First-principles data

At the rev-vdW-DF2 level, adsorbed OH on the Mo–Si-terminated t-MoSi2(110) surface (t = tetragonal) shows a shortest bond from adsorbate O to surface Si of 1.79 Å, a shortest bond from adsorbate O to surface Mo of 2.34 Å and a O-H bond length within the adsorbate of 0.98 Å. At the PBE0-D3(BJ) level, the gas-phase reaction GaCl2(OH) → GaCl(OH) + Cl (remark: not checked against measurements) shows a bond dissociation enthalpy at 298 K of 402.6 kJ/mol and a reaction entropy at 298 K and 1 bar of 134 J/(mol K).